Simulation summary

Q: What does r2SCAN give for monoclinic TlH$_2$F$_8$As (C2/m)?
A: The energy above hull is 28 meV/atom, the cohesive energy is 3.47 eV/atom, the density is 4.11 g/cm³ and the formation energy with spin-orbit coupling is -2.060 eV/atom.

Task: estimate the r2SCAN result for CaLa5Ir4 (C2/m).
Answer: formation energy -0.7 eV/atom

Task: estimate the r2SCAN result for trigonal Pt$_7$Ni$_2$ (P$\bar{3}$1m).
Answer: formation energy -0.1 eV/atom

Q: What does r2SCAN give for orthorhombic CdB$_5$O$_7$F$_3$ (Cmc2$_1$)?
A: The mean Bader basin volume (Cd) is 14.2 Å³, the mean Bader basin volume (B) is 1.3 Å³, the mean Bader basin volume (O) is 14.0 Å³ and the mean Bader basin volume (F) is 14.1 Å³.